Calculated properties

Crystal & Symmetry & System & Functional & Remark & Result \\
\hline
Ru-Al compound Ru2Al3 & I4/mmm & Sn diffusing by the vacancy mechanism, initial Sn substitution on the Ru sublattice with an Ru vacancy, most stable pair places Sn on an Al site, chemical-potential bounds set by the pure elements or zero vacancy formation energy, no other compounds considered & r²SCAN & this method missed its lab check; an upper bound; diffusion in real samples may be far faster & activation energy of diffusion with equilibrium vacancies, Ru-rich 5.69 eV; activation energy of diffusion with equilibrium vacancies, Al-rich 3.78 eV \\
ZrSi2 (zirconium silicide) & Cmcm & Ir diffusing by the vacancy mechanism, on Zr's site, paired with a Zr vacancy, axes c < a < b, rich limits from the pure elements or spontaneous vacancy formation, competing phases ignored & optB86b-vdW on r2SCAN geometries & the same calculation in r2SCAN missed its lab check; an upper bound; diffusion in real samples may be far faster & activation energy of diffusion with equilibrium vacancies, Zr-rich 6.99 eV; activation energy of diffusion with equilibrium vacancies, Si-rich 4.98 eV \\
Sc-Al compound ScAl & Pm-3m & Re diffusing by the vacancy mechanism, substitutional on the Al site, paired with an Al vacancy, chemical potentials limited by the elemental phases or spontaneous vacancy formation, competing compounds neglected & RPBE on r2SCAN geometries & the same calculation in r2SCAN missed its lab check; diffusion in real samples may be far faster & activation energy of diffusion with equilibrium vacancies, Sc-rich 3.12 eV; activation energy of diffusion with equilibrium vacancies, Al-rich 3.98 eV \\
MoSi2 & I4/mmm & Pd migration by the vacancy mechanism, on Si's site, paired with a vacancy of Si, rich limits set by the pure elements or spontaneous vacancies, ignoring other compounds & RPBE on r2SCAN geometries & the same calculation in r2SCAN missed its lab check; may not be converged with the cell's size; an upper bound; diffusion in real samples may be far faster & activation energy of diffusion with equilibrium vacancies, Mo-rich 2.24 eV; activation energy of diffusion with equilibrium vacancies, Si-rich 2.93 eV \\
Zr & P6_3/mmc & Re diffusing by the vacancy mechanism, substituting for Zr, as a complex with a vacant Zr site & r²SCAN & this method missed its lab check on differences between solutes & Q with thermal equilibrium vacancies 3.08 eV; Q at fixed vacancy concentration 0.78 eV \\
NbSi2 (niobium silicide) & P6_222 & Co diffusing by the vacancy mechanism, substitutional on the Si site, paired with a Si vacancy, chemical potentials limited by the elemental phases or spontaneous vacancy formation, competing compounds neglected & r²SCAN & this method missed its lab check; diffusion in real samples may be far faster & activation energy of diffusion with equilibrium vacancies, Nb-rich 2.20 eV; activation energy of diffusion with equilibrium vacancies, Si-rich 3.00 eV \\
Au-Al compound AuAl2 & Fm-3m & Mg diffusing by the vacancy mechanism, substitutional on the Al site, paired with an Al vacancy, chemical potentials limited by the elemental phases or spontaneous vacancy formation, competing compounds neglected & r²SCAN & this method missed its lab check; diffusion in real samples may be far faster & activation energy of diffusion with equilibrium vacancies, Au-rich 2.24 eV; activation energy of diffusion with equilibrium vacancies, Al-rich 2.96 eV \\
Ti3SiC2 & P6_3/mmc & Re diffusing by the vacancy mechanism, substituting for Si, as a complex with a vacant Si site & r²SCAN & this method missed its lab check; diffusion in real samples may be far faster & diffusion activation energy at the equilibrium vacancy concentration, bulk Si reference 3.17 eV \\
IrSi (iridium silicide) & Pnma & Ca diffusing by the vacancy mechanism, Si-substitutional, in a pair with V_Si, axes chosen so that c > a > b, rich limits at Δμ_i = 0 or zero vacancy formation energy, whichever is reached first, without other compounds & PBEsol on r2SCAN geometries & the same calculation in r2SCAN missed its lab check; the whole cell distorts, so it may depend on the cell's size; may not be converged with the cell's size; an upper bound; diffusion in real samples may be far faster & activation energy of diffusion with equilibrium vacancies, Ir-rich 2.72 eV; activation energy of diffusion with equilibrium vacancies, Si-rich 4.18 eV \\
Ru-Al compound RuAl & Pm-3m & Ir diffusing by the vacancy mechanism, substitutional on the Ru site, paired with a Ru vacancy, chemical potentials limited by the elemental phases or spontaneous vacancy formation, competing compounds neglected & RPBE on r2SCAN geometries & the same calculation in r2SCAN missed its lab check; diffusion in real samples may be far faster & activation energy of diffusion with equilibrium vacancies, Ru-rich 3.98 eV; activation energy of diffusion with equilibrium vacancies, Al-rich 2.72 eV \\
V2AlC (vanadium aluminum carbide) & P6_3/mmc & Os diffusing by the vacancy mechanism, substituting for Al, as a complex with a vacant Al site & optB86b-vdW on r2SCAN geometries & the same calculation in r2SCAN missed its lab check; diffusion in real samples may be far faster & diffusion activation energy at the equilibrium vacancy concentration, bulk Al reference 4.14 eV \\
V2N (vanadium nitride) & P-31m & Zn diffusing by the vacancy mechanism, substitutional on the V site, paired with a V vacancy, chemical potentials limited by the elemental phases or spontaneous vacancy formation, competing compounds neglected & r²SCAN & this method missed its lab check; a structure wasn't relaxed in its final electronic state; diffusion in real samples may be far faster & activation energy of diffusion with equilibrium vacancies, V-rich 5.22 eV; activation energy of diffusion with equilibrium vacancies, N-rich 3.58 eV \\
Ni-Al compound Ni2Al3 & P-3m1 & Mn diffusing by the vacancy mechanism, substitutional on the Al site, paired with an Al vacancy, chemical potentials limited by the elemental phases or spontaneous vacancy formation, competing compounds neglected & optB86b-vdW on r2SCAN geometries & the same calculation in r2SCAN missed its lab check; an upper bound; diffusion in real samples may be far faster & activation energy of diffusion with equilibrium vacancies, Ni-rich 2.59 eV; activation energy of diffusion with equilibrium vacancies, Al-rich 3.62 eV \\
RhSi (rhodium silicide) & Pnma & Sc diffusing by the vacancy mechanism, Rh-substitutional, in a pair with V_Rh, axes chosen so that c > a > b, rich limits at Δμ_i = 0 or zero vacancy formation energy, whichever is reached first, without other compounds & optB86b-vdW on r2SCAN geometries & the same calculation in r2SCAN missed its lab check; an upper bound; diffusion in real samples may be far faster & activation energy of diffusion with equilibrium vacancies, Rh-rich 5.25 eV; activation energy of diffusion with equilibrium vacancies, Si-rich 3.68 eV \\
RuSi & Pm-3m & Rh migration by the vacancy mechanism, on Si's site, paired with a vacancy of Si, rich limits set by the pure elements or spontaneous vacancies, ignoring other compounds & r²SCAN & this method missed its lab check; an upper bound; diffusion in real samples may be far faster & activation energy of diffusion with equilibrium vacancies, Ru-rich 2.30 eV; activation energy of diffusion with equilibrium vacancies, Si-rich 2.57 eV \\
WSi2 (tungsten silicide) & I4/mmm & Pd diffusing by the vacancy mechanism, substitutional on the Si site, paired with a Si vacancy, chemical potentials limited by the elemental phases or spontaneous vacancy formation, competing compounds neglected & r²SCAN & this method missed its lab check; may not be converged with the cell's size; diffusion in real samples may be far faster & activation energy of diffusion with equilibrium vacancies, W-rich 2.49 eV; activation energy of diffusion with equilibrium vacancies, Si-rich 2.95 eV \\
Nb2N (niobium nitride) & P-31m & Ti diffusing by the vacancy mechanism, substitutional on the Nb site, paired with a Nb vacancy, chemical potentials limited by the elemental phases or spontaneous vacancy formation, competing compounds neglected & optB86b-vdW on r2SCAN geometries & the same calculation in r2SCAN missed its lab check; diffusion in real samples may be far faster & activation energy of diffusion with equilibrium vacancies, Nb-rich 6.17 eV; activation energy of diffusion with equilibrium vacancies, N-rich 4.59 eV \\
Ni-Al compound NiAl & Pm-3m & Ir diffusing by the vacancy mechanism, substitutional on the Ni site, paired with a Ni vacancy, chemical potentials limited by the elemental phases or spontaneous vacancy formation, competing compounds neglected & r²SCAN & this method missed its lab check; diffusion in real samples may be far faster & activation energy of diffusion with equilibrium vacancies, Ni-rich 4.54 eV; activation energy of diffusion with equilibrium vacancies, Al-rich 3.48 eV \\
ZrN (zirconium nitride) & Fm-3m & Os diffusing by the vacancy mechanism, substitutional on the N site, paired with a N vacancy, chemical potentials limited by the elemental phases or spontaneous vacancy formation, competing compounds neglected & r²SCAN & this method missed its lab check; diffusion in real samples may be far faster & activation energy of diffusion with equilibrium vacancies, Zr-rich 3.19 eV; activation energy of diffusion with equilibrium vacancies, N-rich 5.40 eV \\
Ti2N (titanium nitride) & P4_2/mnm & Pd diffusing by the vacancy mechanism, substitutional on the Ti site, paired with a Ti vacancy, chemical potentials limited by the elemental phases or spontaneous vacancy formation, competing compounds neglected & PBEsol on r2SCAN geometries & the same calculation in r2SCAN missed its lab check; diffusion in real samples may be far faster & activation energy of diffusion with equilibrium vacancies, Ti-rich 5.86 eV; activation energy of diffusion with equilibrium vacancies, N-rich 3.65 eV \\
Ti2AlN (titanium aluminum nitride) & P6_3/mmc & Li diffusing by the vacancy mechanism, substituting for Al, as a complex with a vacant Al site & optB86b-vdW on r2SCAN geometries & the same calculation in r2SCAN missed its lab check; diffusion in real samples may be far faster & diffusion activation energy at the equilibrium vacancy concentration, bulk Al reference 3.97 eV \\
NbN (niobium nitride) & P-6m2 & Fe diffusing by the vacancy mechanism, substitutional on the Nb site, paired with a Nb vacancy, chemical potentials limited by the elemental phases or spontaneous vacancy formation, competing compounds neglected & RPBE on r2SCAN geometries & the same calculation in r2SCAN missed its lab check; diffusion in real samples may be far faster & activation energy of diffusion with equilibrium vacancies, Nb-rich 5.24 eV; activation energy of diffusion with equilibrium vacancies, N-rich 3.33 eV \\